{"compound": "H adatom on clean Nb(110)", "system": "adsorbate surface density 0.81 × 10¹⁸ m⁻²", "method": "r²SCAN+rVV10", "shortest bond from adsorbate H to surface Nb [Å]": 2.04}